Simulation summary

undercoordinated C atom with three Si neighbours near the interface of 4H-SiC/SiO2 on the polar faces of the 4H-SiC, 0.8 Å into the 4H-SiC from interface 2, the C face, (000-1), of 4H-SiC against SiO2, total charge +1, reaction: among the atoms of C-H + H in a bond of the channel, a step that breaks C-H and Si-H and forms C-H and C-Si | HISS (remark: one path at one site in one model; the same calculation in HSE06 missed its lab check) | E_IS relative to neutral dangling bond + H2(g) + hole at 4H-SiC VBM: -2.30 eV